Calculated properties

Crystal, Case, Theory, Remark, ¹⁷O quadrupolar coupling constant C_Q [MHz], Quadrupolar asymmetry parameter ηQ
a-InGaZnO4, "O atom (bonded to 2 In, 1 Ga and 1 Zn; 2.94 Å from the defect) at an O vacancy holding one H (charge +1; as H on metal; the missing O was bonded to 1 In and 2 Ga; nearest metals Ga at 1.9 Å, Ga at 2.1 Å, In at 2.3 Å, Zn at 2.8 Å and Zn at 3.1 Å)", DFT-r2SCAN, such values missed their lab check; a learned potential made the glass; includes a lasting rearrangement of the glass, -1.80, 0.59